Calculated properties

- Co6Mg3Al2Si (Immm), at 3 GPa: r2SCAN meta-GGA mean atomic volume 11.6 Å3/atom